Zr incorporated on the Y sublattice (17-fold site) in Y3Ag3Ga8 (space group C2/m, #12) (1 in every 6 substituted) was studied in r²SCAN-L (remark: doubtful: it includes the strain energy of another functional's geometry), where its substitution energy E_sub equals 1.23 eV.
Pt incorporated on the Ni sublattice in VNi3Se4 (space group P-43m, #215) (1 in every 12 substituted) was studied in DFT (PBEsol), where its substitution energy E_sub equals 0.37 eV.